{"compound": "clean amorphous HfO2", "system": "HfCl4 adsorbed on a full inhibitor layer of aniline (bound by aniline → C6H6N* + H*; 1.7 per nm²), A = 1.19 nm² per cell", "method": "optB88-vdW//r2SCAN+rVV10", "remark": "not checked against measurements; one patch of a glass that a learned potential made", "non-dissociative adsorption energy (negative if bound) [eV]": -2.19}
{"compound": "pristine W(110)", "system": "tetrakis(dimethylamido)hafnium adsorbed on a full inhibitor layer of benzoic acid (bound by PhCOOH → C7H5O2* + ½ H2; 2.0 per nm²), A = 1.48 nm² per cell", "method": "r2SCAN+rVV10", "remark": "not checked against measurements", "non-dissociative adsorption energy (negative if bound) [eV]": -0.91}
{"compound": "pristine Co(0001)", "system": "MoO2Cl2 adsorbed on a full inhibitor layer of butanal (bound by butanal → C4H7O* + ½ H2; 6.1 per nm²), less one molecule per cell,, A = 1.47 nm² per cell", "method": "rev-vdW-DF2//r2SCAN+rVV10", "remark": "not checked against measurements; it binds more strongly between the inhibitors; the reference layer relaxed to a lower form", "non-dissociative adsorption energy (negative if bound) [eV]": -0.38}
{"compound": "pristine Ru(0001)", "system": "bis(ethylcyclopentadienyl)ruthenium adsorbed on a full inhibitor layer of 1-octanethiol (bound by OctSH → C8H17S* + ½ H2; 5.7 per nm²), less one molecule per cell,, A = 1.57 nm² per cell", "method": "r2SCAN+rVV10", "remark": "not checked against measurements; the reference layer relaxed to a lower form", "non-dissociative adsorption energy (negative if bound) [eV]": -0.54}
{"compound": "pristine Cu(111)", "system": "H2O adsorbed on a full inhibitor layer of benzenethiol (bound by PhSH → C6H5S* + ½ H2; 5.4 per nm²), A = 1.48 nm² per cell", "method": "rev-vdW-DF2//r2SCAN+rVV10", "remark": "r2SCAN+rVV10 missed its lab check on layers' densities and losses; includes a rearrangement of the surface", "non-dissociative adsorption energy (negative if bound) [eV]": 0.14}
{"compound": "Si0.5Ge0.5(100), with OH on each dimer's Si and H on its Ge, on alternate sides of the row", "system": "bis(ethylcyclopentadienyl)ruthenium adsorbed on a full inhibitor layer of (dimethylamino)trimethylsilane (bound by SiMe3(NMe2) + H* → SiC3H9* + C2H7N; 3.3 per nm²), 1.22 nm² cell", "method": "optB88-vdW//r2SCAN+rVV10", "remark": "not checked against measurements; one random arrangement of the alloy", "non-dissociative adsorption energy (negative if bound) [eV]": -0.75}
{"compound": "bare Mo(110)", "system": "triisobutylaluminium adsorbed on a full inhibitor layer of aniline (bound by aniline → C6H6N* + ½ H2; 2.6 per nm²), 1.54 nm² cell", "method": "r2SCAN+rVV10", "remark": "not checked against measurements", "non-dissociative adsorption energy (negative if bound) [eV]": -1.15}
{"compound": "methylated amorphous SiO2 (a model of SiOCH), with 2.8 Si-CH3 and 1.4 OH per nm²", "system": "dimethylamine adsorbed on a full inhibitor layer of (dimethylamino)trimethylsilane (bound by SiMe3(NMe2) + H* → SiC3H9* + C2H7N; 0.7 per nm²), 1.45 nm² cell", "method": "rev-vdW-DF2//r2SCAN+rVV10", "remark": "r2SCAN+rVV10 missed its lab check on layers' densities and losses; one patch of a glass that a learned potential made; the slab may have a lower form", "non-dissociative adsorption energy (negative if bound) [eV]": -0.32}
{"compound": "hydroxylated hexagonal La2O3(0001) slab with a surface OH concentration of 10.0 nm⁻²", "system": "MoO2Cl2 adsorbed, A = 1.20 nm² per cell", "method": "ωB97M-V//r2SCAN+rVV10", "remark": "not checked against measurements; includes a surface proton's move; the slab has a lower form; the surface has many forms, and lower ones may exist", "non-dissociative adsorption energy (negative if bound) [eV]": -3.07}
{"compound": "amorphous Si3N4, surface groups: 4.3 NH2/nm² + 4.3 NH/nm²", "system": "bis(ethylcyclopentadienyl)ruthenium adsorbed on a full inhibitor layer of 1,2-ethanedithiol (bound by ethanedithiol + NH2* → C2H5S2* + NH3; 3.4 per nm²), A = 1.16 nm² per cell", "method": "HSE06-D3(BJ)//r2SCAN+rVV10", "remark": "not checked against measurements; crowded by its periodic images; one patch of a glass that a learned potential made; the reference layer relaxed to a lower form; the slab has a lower form", "non-dissociative adsorption energy (negative if bound) [eV]": -0.81}
{"compound": "clean (100) surface of TiN", "system": "Mo(CO)6 adsorbed on a full inhibitor layer of 1-hexyne (bound by BuCCH → C6H9* + ½ H2; 5.6 per nm²), A = 1.78 nm² per cell", "method": "rev-vdW-DF2//r2SCAN+rVV10", "remark": "not checked against measurements; its electronic state is in doubt", "non-dissociative adsorption energy (negative if bound) [eV]": -0.28}
{"compound": "hydroxylated monoclinic ZrO2 (-111) surface with a bridging OH density of 4.5 nm⁻²", "system": "(benzene)(1,3-cyclohexadiene)ruthenium adsorbed, A = 1.33 nm² per cell", "method": "ωB97M-V//r2SCAN+rVV10", "remark": "not checked against measurements", "non-dissociative adsorption energy (negative if bound) [eV]": -1.11}
{"compound": "disordered RuO2 on Ru(0001) with an OH density of 3.8 nm⁻² (ruthenium native-oxide model)", "system": "dichlorobis(cyclopentadienyl)hafnium adsorbed, A = 1.57 nm² per cell", "method": "rev-vdW-DF2//r2SCAN+rVV10", "remark": "not checked against measurements; includes a rearrangement of the surface; its electronic state is in doubt; one patch of a glass that a learned potential made", "non-dissociative adsorption energy (negative if bound) [eV]": -1.23}
{"compound": "wurtzite CoO(0001) with 5.7 bridging OH per nm² (a model of native cobalt oxide)", "system": "MoCl5 adsorbed on a full inhibitor layer of 3-hexyne (bound by hexyne + H* → C6H11*; 2.8 per nm²), less one molecule per cell,, A = 1.40 nm² per cell", "method": "r2SCAN+rVV10", "remark": "not checked against measurements; includes a rearrangement of the surface", "non-dissociative adsorption energy (negative if bound) [eV]": -3.13}
{"compound": "amorphous MoO3 with 4.1 OH per nm² (a model of molybdenum's native oxide)", "system": "bis(ethylcyclopentadienyl)ruthenium adsorbed on a full inhibitor layer of butanethiol (bound by BuSH + OH* → C4H9S* + H2O; 4.1 per nm²), less one molecule per cell,, 1.46 nm² cell", "method": "optB88-vdW//r2SCAN+rVV10", "remark": "not checked against measurements; one patch of a glass that a learned potential made", "non-dissociative adsorption energy (negative if bound) [eV]": -1.38}